Simulation summary

Q: What does rev-vdW-DF2 give for SiCl₂N(C(CH₃)(NCH₃))(CH₃) adsorbed on the mixed Co/Si-terminated CoSi₂(110) surface?
A: The C-C bond length within the adsorbate is 1.51 Å, the N-Si bond length within the adsorbate is 1.93 Å and the Si-Cl bond length within the adsorbate is 2.11 Å.

Task: estimate the DFT-PBEsol result for hafnium atoms randomly occupying iridium lattice sites in Ir (Fm3̄m) (2.9 for every 100 atomic sites of the perfect crystal).
Answer: shortest distance from Hf to the nearest Hf 2.90 Å, shortest distance from Hf to the nearest Ir 2.65 Å and shortest distance from Ir to the nearest Ir 2.64 Å

Q: What does DFT-r2SCAN give for an O atom (bonded to 1 Ga and 2 Zn; 2.91 Å from the defect) at an O vacancy (charge +2; the missing O was bonded to 2 Ga and 1 Zn; nearest metals Zn at 1.8 Å, Ga at 2.0 Å, Ga at 2.4 Å, Ga at 3.0 Å and Zn at 3.2 Å) in amorphous Ga-Zn oxide (Ga:Zn = 1:1) (remark: such values missed their lab check; a learned potential made the glass)?
A: The quadrupole coupling C_Q of ¹⁷O is 5.96 MHz and the field-gradient asymmetry η is 0.64.

Task: estimate the rev-vdW-DF2 result for SiBrI(a) → SiI(a) + Br(a) on the Si-terminated (110) face of Mo₅Si₃ (remark: this method missed its lab check).
Answer: activation barrier from the adsorbed reactant 0.58 eV

Task: estimate the PW6B95-D3(BJ)//ωB97X-D3(BJ) result for the gas-phase protolysis Al(CH3)2Cl + H2O2 → Al(CH3)(OOH)Cl + CH4 (remark: the same calculation in ωB97M-V missed its lab check on activation energies).
Answer: activation enthalpy at 298 K (from separated reactants, singlet path) -2.6 kJ/mol

Task: estimate the DFT-r2SCAN result for H in an interstitial position neighboring N at the O position in cubic Y₂O₃ (Ia3̄) (charge 0, C1 symmetry, local vibrational mode: the 3rd highest of 3, a bend or wag of H across its bond to N).
Answer: share of the mode's kinetic energy (on the defect's H) 0.91, share of the mode's kinetic energy (on the defect's N) 0.04 and angle of the motion from a ⟨110⟩ direction (for the defect's H) 2 degrees

Task: estimate the optB86b-vdW on r²SCAN geometries result for Pt migration by the vacancy mechanism in Ti2CN (I41/amd) (an ordered alloy, on Ti's site, paired with a vacancy of Ti) (remark: the same calculation in r2SCAN missed its lab check; diffusion in real samples may be far faster).
Answer: activation energy of diffusion with equilibrium vacancies (against bulk Ti) 9.10 eV

Q: What does r²SCAN on HSE06 geometries give for a substitutional Mg dopant neighboring a substitutional Be dopant in C (Fd3̄m) (charge 0, spin 1, about C3v symmetry, nucleus: C with 4 C at 1.51 to 1.55 Å, 1.51 Å from the atom with the most spin, mean of 6 alike) (remark: in a test radical the isotropic part was over 25% off the all-electron value)?
A: The isotropic ¹³C hyperfine coupling a is -4.64 MHz and the axial ¹³C hyperfine coupling b (A∥ = a + 2b) is 1.51 MHz.

Task: estimate the DFT-r2SCAN result for a vacant Ge site neighboring P at the Ge position in zinc-blende Si₀.₅Ge₀.₅ (atomically ordered alloy, net magnetization 0 μB/cell (q = +1), 1 μB/cell (q = 0), metastable structure at q = 0) (remark: the same atoms are lower as another defect; such values missed their lab check).
Answer: emission width at 0 K (electron capture at charge +1) 0.07 eV

Q: What does RPBE//r²SCAN+rVV10 give for the etch step (*As)2(*AsF)GaF → the surface without it + GaF(g) (GaF leaving; once the site has reacted with 1 F2) on bare GaAs(110) (1.35 nm² cell) (remark: not checked against measurements)?
A: The reaction energy (to the separated products) is 1.34 eV and the desorption energy of the gaseous product is 0.37 eV.

Q: What does r²SCAN on HSE06 geometries give for N at the O position neighboring Al at the Si position in HfSiO₄ (I4₁/amd) (charge +3, spin 1/2, about C1 symmetry, nucleus: Si with 4 O at 1.62 to 1.64 Å, 3.02 Å from the atom with the most spin) (remark: the isotropic part lacks core polarization)?
A: The isotropic ²⁹Si hyperfine coupling a is -0.15 MHz and the axial ²⁹Si hyperfine coupling b (A∥ = a + 2b) is -0.48 MHz.

Task: estimate the rev-vdW-DF2 result for Cl elimination from adsorbed SiH₃Cl to adsorbed SiH₃ on Si-terminated NiSi₂(111) already carrying 9.5 Cl/nm² (lateral cell area: 1.15 nm²) (remark: not checked against measurements; the surface itself rearranges; the layer rearranges into a higher form than its reference, and a lower one may exist).
Answer: reaction energy (each species adsorbed separately) 1.19 eV

Q: What does r²SCAN+rVV10 give for layered hexagonal (held flat) GaN with Mg on 8.33% of the cation sites and Si on 8.33% of the cation sites (clamped to the wurtzite phase's (0001) plane at -2% biaxial strain, one quasi-random Ga40Mg4Si4N48 cell)?
A: The mean Bader charge of Ga is 1.68 e, the mean Bader charge of Mg is 1.70 e, the mean Bader charge of Si is 3.15 e and the mean Bader charge of N is -1.81 e.

Task: estimate the LAK on r²SCAN geometries result for an O atom (bonded to 4 Zn; 2.96 Å from the defect) at interstitial H (charge -1; as H on metal; nearest metals Zn at 1.7 Å, Zn at 1.8 Å, Zn at 1.9 Å, Ga at 3.5 Å and In at 3.5 Å) in amorphous phase of In-Ga-Zn-O with 2:1:3 cation stoichiometry (remark: such values missed their lab check; a learned potential made the glass; usually not the lowest form at this charge; includes a lasting rearrangement of the glass; the sign means little, as η is near 1).
Answer: quadrupole coupling C_Q of ¹⁷O 1.88 MHz

Task: estimate the r²SCAN+rVV10 result for a surface Hf atom (bonded to 5 O, and to C of the adsorbate; 1.8 Å below the adsorbate-free surface's top heavy atom) beside intact adsorbed CH2 on hydroxylated monoclinic HfO2(-111), with 2.3 terminal OH and 2.3 bridging OH per nm² (coverage 0.76 per nm²) (remark: at best metastable, as a reacted form is lower; a bond of the surface opens).
Answer: shortest bond length Hf-O 2.03 Å, longest bond length Hf-O 2.25 Å and bond length Hf-C (to the adsorbate) 2.26 Å

Task: estimate the ωB97M-V/SMD//B3LYP-D4 with no outer waters result for aqueous [Ru(C2H8N2)3]³⁺ (octahedral, doublet, ligand bound by 6 amine N; ligand, in any protonation state: ethylenediamine).
Answer: HOMO energy -9.975 eV, LUMO energy (may be a diffuse state) -1.353 eV, continuum solvation energy -1655.4 kJ/mol and dipole moment (about the center of mass) 0.05 D

Task: estimate the HSE06 on r²SCAN geometries result for an O atom (bonded to 3 Ga at 1.87 to 1.95 Å) (the higher in coupling of 2 such) in a-GaZnO (Ga:Zn = 5:1) (quenched sample no. 3, free of defects) (remark: such values missed their lab check; a learned potential made the glass).
Answer: quadrupole coupling C_Q of ¹⁷O 4.94 MHz

Task: estimate the r²SCAN+rVV10//rev-vdW-DF2 result for AlH(CH₃)₂/Al₃Ti(110) (Al-terminated, Al precoverage 17.1 nm⁻²) (lateral cell area: 1.4 nm²) (remark: the same calculation in rev-vdW-DF2 missed its lab check on clean surfaces).
Answer: adsorption energy (negative if bound) -1.31 eV

Q: What does DFT-r2SCAN give for Fe at the Zr position in m-ZrO₂ (net spin moment: 5 μB for charge -1, 4 μB for charge -2) (remark: this method missed its lab check)?
A: The transition level above valence band (-1/-2) is 3.05 eV and the transition level below conduction band (-1/-2) is 1.10 eV.

Task: estimate the RPBE at r²SCAN's lattice result for a vacancy of Al next to interstitial H in θ-Al2O3 (C2/m) (charge -2, Cs symmetry, local vibrational mode: the only one, mainly a stretch of O-H).
Answer: harmonic wavenumber (100-site cell, one k-point) 3670 cm-1

Q: What does ωB97M-V//r²SCAN+rVV10 give for the reaction Sc(SCH3)2* + F* → Sc vacancy + ScF(SCH3)2(g) at a top Sc atom (originally bonded to 5 F) on fivefold-coordinated site on ScF₃(100) (A = 1.62 nm² per surface cell) (remark: not checked against measurements; a state may be metastable; includes a rearrangement of the surface; the vacancy's form may be peculiar to r2SCAN+rVV10)?
A: The desorption energy of the etch product is 6.02 eV.

Q: What does r²SCAN+rVV10 give for In_6/SiO₂(101) (α-cristobalite, 2.4 OSiMe3 nm⁻², 2.4 OH nm⁻²) (lowest-energy geometry found, no chemical reaction with the support) (remark: this method missed its lab check; an atom lies within the surface; may include a change of the surface itself; includes the cost of raising sunken adatoms to the surface; rests on an intact structure that is metastable against reacting with the surface)?
A: The energy to detach one atom as an isolated adatom is 1.67 eV.

Q: What does ωB97M-V//ωB97X-D3(BJ) give for the gas-phase ion-pair formation e⁻ + MoO2Cl2(thf) → MoO2Cl2⁻ + THF⁺ + e⁻ (thf: tetrahydrofuran) (remark: not checked against measurements)?
A: The thermochemical threshold energy at 0 K is 7.02 eV.

Task: estimate the RPBE result for a single osmium atom on the (111) face of gold (remark: the same calculation in r2SCAN+rVV10 missed its lab check on metal adatoms).
Answer: adsorption energy from the free atom (negative if bound) -2.820 eV

Task: estimate the RPBE//rev-vdW-DF2 result for CHCHCHC* → CHCHCC* + H* on Al/Cu-terminated η2-CuAl(001) (axes b < c < a).
Answer: activation barrier from the adsorbed reactant 1.95 eV

Q: What does r²SCAN+rVV10 on rescaled rev-vdW-DF2 geometries give for subsurface interstitial F under the N-terminated ε-TaN(10-11) surface (the most weakly bound atom of an adsorbed layer of 4.8 F atoms/nm² (4 per cell), with the others left on the surface, most stable site up to 2.15 Å deep) (remark: the same calculation in rev-vdW-DF2 missed its lab check on pure metals; metastable, as a structure with a displaced host atom lies lower)?
A: The energy relative to F on the surface is 3.74 eV.

Task: estimate the HSE06 on r²SCAN geometries result for AlAs (F4̄3m) (under [221] uniaxial tensile stress) (remark: the same calculation in r2SCAN missed its lab check).
Answer: ideal tensile strength (estimated at r2SCAN's peak strain) 15.2 GPa

Q: What does DFT-PBEsol give for vacancy-compensated Ca-substituted B1-AlN (dopant cation fraction 12.5%, 4.17% of N sites empty) (zero stress, one Al₄₂Ca₆N₄₆ special quasirandom structure (SQS)) (remark: the same calculation in r2SCAN+rVV10 missed its lab check)?
A: The energy relative to the wurtzite phase is 208.5 meV per formula unit.

Task: estimate the r²SCAN+rVV10 result for Zn_2 on clean TaC(100) (adsorption only, no surface reaction) (remark: this method missed its lab check).
Answer: energy of the heaped or upright form less the flat-lying form 1.09 eV

Q: What does optB88-vdW on rev-vdW-DF2 geometries give for an ordered monolayer of the amine C6H7N (R-NH2 → RNH2*, R = phenyl) on bare Pd(111) (3.81 molecules per nm², 2 per cell) (remark: not checked against measurements; r2SCAN+rVV10's magnetism here may be an artefact)?
A: The reaction energy per molecule (from the uncoated surface and the gas, negative if favourable) is -1.32 eV.

Q: What does LC-ωPBE-D3(BJ)/SMD//B3LYP-D4 give for the aqueous cleavage of the Ge-Ge bond of GeH2(OH)-GeH3 (a cluster model of germanium) by water (helped by H3PO4) (3 further explicit waters, etchant at 1 mol/L, direct path with no adduct) (remark: this method missed its lab check; ωB97M-V's barriers for Ge and SiGe are far above those from measured etch rates)?
A: The Gibbs energy barrier at 25 °C (largest rise from the reactants or any minimum reached first) is 166.9 kJ/mol and the log10 of the Eyring rate per bond in s⁻¹ (25 °C, 1 mol/L of etchant) is -16.5.

Task: estimate the HISS result for an O vacancy with added S near the interface of amorphous SiO2 on amorphous InGaZnO4 (0.3 Å into the amorphous SiO2 from interface 1) (remark: one site in one model; a metastable level in HSE06; the same calculation in HSE06 missed its lab check).
Answer: transition level above valence band of amorphous InGaZnO4 (+1/0) 1.28 eV